Computed values

formula, symmetry, case, method, result
In₂TeS₂, I4₁md, holes in the valence band, r2SCAN+SOC, absolute Seebeck coefficient S(T = 600 K) at doping level N = 1e+18 cm⁻³ 745 uV/K; absolute Seebeck coefficient S(T = 600 K) at doping level N = 1e+19 cm⁻³ 547 uV/K; absolute Seebeck coefficient S(T = 600 K) at doping level N = 1e+20 cm⁻³ 350 uV/K; absolute Seebeck coefficient S(T = 600 K) at doping level N = 1e+21 cm⁻³ 161 uV/K
MgTa₂S₄, Imm2, temp. 300 K, DFT-r2SCAN, a-axis phonon thermal conductivity κ_ph 21 W/m-K; b-axis lattice thermal conductivity 5.9 W/m-K; κ_ph ∥ c 19 W/m-K